First-principles data

[DFT-r2SCAN] Ba2AuP (space group P63/mmc, hexagonal): volume = 37.1 Å^3/atom
[DFT-r2SCAN] AgAsTeO6 (space group Imma, orthorhombic): volume = 13.2 Å^3/atom
[r2SCAN+rVV10] NiBe (space group Pm-3m, cubic): volume = 8.6 Å^3/atom
[DFT-r2SCAN] LiHfCuP2 (space group P3m1): volume = 15.6 Å^3/atom
[DFT-PBE] MgSc2O4 (space group Cmc21, orthorhombic): volume = 10.8 Å^3/atom
[r2SCAN+rVV10] NaZnAs (space group F-43m): volume = 19.2 Å^3/atom
[r2SCANh] Zn2Si2AsP3 (space group P2221, orthorhombic): volume = 19.5 Å^3/atom
[DFT-r2SCAN] KCo2O4 (space group C2/m, monoclinic): volume = 12.1 Å^3/atom